Calculated properties

Crystal; Space group; Functional; Result
AlFeSi₂; Cmce; r²SCAN; "crystal density 4.52 g cm⁻³; energy relative to competing phases 118 meV atom⁻¹; cohesion energy 4.50 eV per atom; D(EF) 0.04 per eV per atom"
Ga₂Ca₂O₅; Ima2; r²SCAN; "crystal density 4.58 g cm⁻³; energy relative to competing phases 9 meV atom⁻¹; cohesion energy 5.30 eV per atom"